With DFT-PBEsol, we obtain for TiTa3V2N6 (space group R32, No. 155) (cell parameters taken from TiTa3Nb2N6) a resistivity from phonons at 300 K (in the basal plane) of 64.78 μΩ cm, a resistivity from phonons at 300 K (along c) of 33.19 μΩ cm, an electron-phonon coupling constant λ of 0.359 and an electrons' mean free path at 300 K of 4.355 nm.

Calculations on BaCuGe (space group P-6m2) with DFT-r2SCAN yield a resistivity from phonons at 300 K (in the basal plane) of 24.77 μΩ cm, a resistivity from phonons at 300 K (along c) of 308.4 μΩ cm, an electron-phonon coupling constant λ of 0.508 and an electrons' mean free path at 300 K of 5.537 nm.

Calculations on NbMoGe2 (space group P3m1, No. 156) with DFT-r2SCAN yield a resistivity from phonons at 300 K (in the basal plane) of 53.62 μΩ cm, a resistivity from phonons at 300 K (along c) of 42.93 μΩ cm, an electron-phonon coupling constant λ of 0.415 and an electrons' mean free path at 300 K of 4.577 nm.

With DFT-r2SCAN, we obtain for Hf4AgGa (space group I422, No. 97) a resistivity from phonons at 300 K (in the basal plane) of 198.4 μΩ cm, a resistivity from phonons at 300 K (along c) of 67.12 μΩ cm, an electron-phonon coupling constant λ of 0.823 and an electrons' mean free path at 300 K of 1.736 nm.